Calculated properties

| compound | space group | theory | remark | energy of mixing from Ge2Sb2SeTe4 and Sn2Sb2SeTe4 in the Cm structure [meV/atom] |
|---|---|---|---|---|
| SnGeSb2SeTe4 | Cm | GGA-PBE | doubtful: it includes the strain energy of another functional's geometry | 7.332 |